DFT results

amorphous In-Ga oxide (In:Ga = 1:2), Ga atom (neighbours O at 1.85, 1.86, 1.87 and 2.06 Å; H at 1.89 Å; nearest metal Ga at 2.81 Å; 1.45 Å from the defect) at an O vacancy holding one H (charge 0; as H on metal; the missing O was bonded to 1 In and 3 Ga; nearest metals Ga at 1.4 Å, Ga at 2.2 Å, In at 2.3 Å, Ga at 2.7 Å and Ga at 3.3 Å)
functional: DFT (r2SCAN)
remark: not checked against measurements; a learned potential made the glass; it may ionize in a larger cell; this method's Ga and In couplings were 30 to 70% too small in two measured radicals; the isotropic part lacks core polarization; this form is never the stable one in HSE06
⁶⁹Ga isotropic HFC constant: 236 MHz
principal hyperfine parameter A_ii(⁶⁹Ga), smallest by absolute value: 220 MHz
intermediate-magnitude ⁶⁹Ga A-tensor principal component: 220 MHz
largest-magnitude principal value of the ⁶⁹Ga hyperfine tensor: 268 MHz

amorphous indium gallium zinc oxide with an atomic ratio of In:Ga:Zn = 1:3:2, Ga atom (neighbours O at 1.89, 1.90, 1.92, 2.04 and 2.08 Å; nearest metal Ga at 2.88 Å; 5.21 Å from the defect) at an O vacancy holding one H (charge 0; as H on metal; the missing O was bonded to 1 In and 2 Ga; nearest metals Ga at 1.7 Å, In at 2.2 Å, Ga at 2.8 Å, Ga at 2.8 Å and Ga at 3.3 Å)
functional: HSE06 on r2SCAN geometries
remark: not checked against measurements; a learned potential made the glass; this method's Ga and In couplings were 30 to 70% too small in two measured radicals; the isotropic part lacks core polarization; this form is never the stable one in HSE06
⁶⁹Ga isotropic HFC constant: 68.1 MHz
principal hyperfine parameter A_ii(⁶⁹Ga), smallest by absolute value: 59.2 MHz
intermediate-magnitude ⁶⁹Ga A-tensor principal component: 60.7 MHz
largest-magnitude principal value of the ⁶⁹Ga hyperfine tensor: 84.6 MHz

amorphous gallium-zinc oxide (1:5 Ga:Zn), metal with the most spin at an O vacancy (charge +1)
functional: LAK on r2SCAN geometries
remark: not checked against measurements; a learned potential made the glass; the isotropic part lacks core polarization; such forms are almost never the stable ones; some sites aren't minima in HSE06; some sites have a separate and much higher structure than the next lower charge's
A_iso(⁶⁹Ga), averaged over 17 sites where that is Ga: 1385 MHz
minimum isotropic ⁶⁹Ga HFC over 17 sites where that is Ga: 445 MHz
isotropic ⁶⁹Ga hyperfine coupling, highest of 17 sites where that is Ga: 2098 MHz
1σ of the ⁶⁹Ga Fermi-contact hyperfine coupling across 17 sites where that is Ga: 546 MHz

low-density a-InGaZnO₄ model with ρ = 4.75 g·cm⁻³, Ga atom (neighbours O at 1.85, 1.86, 1.86 and 1.86 Å; nearest metal In at 2.97 Å; 3.5 Å from the defect) at an O vacancy holding one H (charge 0; as H on metal; the missing O was bonded to 1 In, 1 Ga and 1 Zn; nearest metals In at 2.1 Å, Zn at 2.1 Å, Ga at 3.0 Å, Ga at 3.5 Å and Zn at 3.7 Å)
functional: DFT (r2SCAN)
remark: not checked against measurements; a learned potential made the glass; this method's Ga and In couplings were 30 to 70% too small in two measured radicals; the isotropic part lacks core polarization; this form is never the stable one in HSE06
⁶⁹Ga isotropic HFC constant: 55.8 MHz
principal hyperfine parameter A_ii(⁶⁹Ga), smallest by absolute value: 54.7 MHz
intermediate-magnitude ⁶⁹Ga A-tensor principal component: 55.9 MHz
largest-magnitude principal value of the ⁶⁹Ga hyperfine tensor: 56.8 MHz

amorphous indium gallium zinc oxide with an atomic ratio of In:Ga:Zn = 3:2:1, Ga atom (neighbours O at 1.82, 1.86, 1.88 and 1.93 Å; nearest metal In at 3.10 Å; 3.34 Å from the defect) at an O vacancy holding one H (charge 0; as H on metal; the missing O was bonded to 4 In; nearest metals In at 2.1 Å, In at 2.1 Å, In at 2.1 Å, In at 2.6 Å and In at 2.9 Å)
functional: LAK on r2SCAN geometries
remark: not checked against measurements; a learned potential made the glass; it may ionize in a larger cell; the isotropic part lacks core polarization; this form is never the stable one in HSE06
⁶⁹Ga isotropic HFC constant: 27.4 MHz
principal hyperfine parameter A_ii(⁶⁹Ga), smallest by absolute value: 25.3 MHz
intermediate-magnitude ⁶⁹Ga A-tensor principal component: 26.5 MHz
largest-magnitude principal value of the ⁶⁹Ga hyperfine tensor: 30.4 MHz

amorphous gallium-zinc oxide (5:1 Ga:Zn), Ga atom (neighbours O at 1.84, 1.85, 1.88 and 1.90 Å; nearest metal Ga at 3.08 Å; 4.25 Å from the defect) at an O vacancy holding one H (charge 0; as H on metal; the missing O was bonded to 2 Ga and 2 Zn; nearest metals Zn at 1.8 Å, Ga at 1.9 Å, Ga at 2.0 Å, Zn at 2.2 Å and Ga at 3.3 Å)
functional: HSE06 on r2SCAN geometries
remark: not checked against measurements; a learned potential made the glass; it may ionize in a larger cell; this method's Ga and In couplings were 30 to 70% too small in two measured radicals; the isotropic part lacks core polarization; this form is never the stable one in HSE06
⁶⁹Ga isotropic HFC constant: 99.0 MHz
principal hyperfine parameter A_ii(⁶⁹Ga), smallest by absolute value: 96.0 MHz
intermediate-magnitude ⁶⁹Ga A-tensor principal component: 97.0 MHz
largest-magnitude principal value of the ⁶⁹Ga hyperfine tensor: 103 MHz

amorphous indium gallium zinc oxide with an atomic ratio of In:Ga:Zn = 1:1:4, Ga atom (neighbours O at 1.82, 1.84 and 1.88 Å; nearest metal Zn at 2.64 Å; 2.6 Å from the defect) with the most spin in its sphere at an O vacancy holding one H (charge 0; as H on metal; the missing O was bonded to 2 Ga and 2 Zn; nearest metals Ga at 1.8 Å, Zn at 1.8 Å, Zn at 2.5 Å, Ga at 2.6 Å and Zn at 3.3 Å)
functional: DFT (r2SCAN)
remark: not checked against measurements; a learned potential made the glass; it may ionize in a larger cell; this method's Ga and In couplings were 30 to 70% too small in two measured radicals; the isotropic part lacks core polarization; this form is never the stable one in HSE06
⁶⁹Ga isotropic HFC constant: 1424 MHz
principal hyperfine parameter A_ii(⁶⁹Ga), smallest by absolute value: 1360 MHz
intermediate-magnitude ⁶⁹Ga A-tensor principal component: 1364 MHz
largest-magnitude principal value of the ⁶⁹Ga hyperfine tensor: 1549 MHz

amorphous indium gallium zinc oxide with an atomic ratio of In:Ga:Zn = 2:1:1, Ga atom (neighbours O at 1.84, 1.89 and 1.95 Å; nearest metal In at 2.97 Å; 1.75 Å from the defect) with the most spin in its sphere at an O vacancy with one H 2.0 Å away (charge 0; as H on metal; the missing O was bonded to 1 In, 1 Ga and 1 Zn; the metals nearest to the vacant site are Ga at 1.7 Å, In at 2.3 Å, Zn at 2.6 Å, Zn at 2.9 Å and Ga at 3.4 Å)
functional: HSE06 on r2SCAN geometries
remark: not checked against measurements; a learned potential made the glass; this method's Ga and In couplings were 30 to 70% too small in two measured radicals; the isotropic part lacks core polarization; this form is never the stable one in HSE06
⁶⁹Ga isotropic HFC constant: 2593 MHz
principal hyperfine parameter A_ii(⁶⁹Ga), smallest by absolute value: 2515 MHz
intermediate-magnitude ⁶⁹Ga A-tensor principal component: 2517 MHz
largest-magnitude principal value of the ⁶⁹Ga hyperfine tensor: 2746 MHz

amorphous Ga-Zn oxide (Ga:Zn = 2:1), Ga atom (neighbours O at 1.87, 1.91, 1.93, 1.93 and 2.07 Å; nearest metal Ga at 2.99 Å; 5.38 Å from the defect) at an O vacancy holding one H (charge 0; as H on metal; the missing O was bonded to 2 Ga and 1 Zn; nearest metals Zn at 1.7 Å, Ga at 1.8 Å, Ga at 2.2 Å, Zn at 3.8 Å and Zn at 3.8 Å)
functional: LAK on r2SCAN geometries
remark: not checked against measurements; a learned potential made the glass; the structure isn't a minimum in HSE06; it may ionize in a larger cell; the isotropic part lacks core polarization; this form is never the stable one in HSE06
⁶⁹Ga isotropic HFC constant: 121 MHz
principal hyperfine parameter A_ii(⁶⁹Ga), smallest by absolute value: 119 MHz
intermediate-magnitude ⁶⁹Ga A-tensor principal component: 119 MHz
largest-magnitude principal value of the ⁶⁹Ga hyperfine tensor: 126 MHz